First-principles data

compound; case; method; ∠(F–Ta–F)_max [°]
gaseous TaF5(C2H4)⁻; doublet, anion of: (ethylene)pentafluorotantalum; ωB97X-D3(BJ); 167